Calculations on the reaction Ti(CH3CH(CH3)O)4(g) + 2 SiH3CH3(g) → TiSi2(s) + 4 CH3C(CH3)O(g) + 2/3 CH3CCH(g) + 20/3 H2(g) with optB88-vdW//rev-vdW-DF2 (remark: this method missed its lab check, putting depositions too far uphill) yield an electronic reaction energy of 8.45 eV, a reaction free energy with each gas at 1 bar (200 °C) of 1.89 eV, a reaction free energy with each gas at 1 bar (300 °C) of 0.75 eV and a reaction free energy with each gas at 1 bar (400 °C) of -0.39 eV.

With optB88-vdW//rev-vdW-DF2, we obtain for the reaction 11 Al(C2H5)3(g) + RuF5(g) → RuAl6(s) + 5 Al(C2H5)2F(g) + 23/2 C2H4(g) + 23/2 C2H6(g) (remark: this method missed its lab check, putting depositions too far uphill) an electronic reaction energy of -11.39 eV, a reaction free energy with each gas at 1 bar (200 °C) of -21.38 eV, a reaction free energy with each gas at 1 bar (300 °C) of -23.35 eV and a reaction free energy with each gas at 1 bar (400 °C) of -25.25 eV.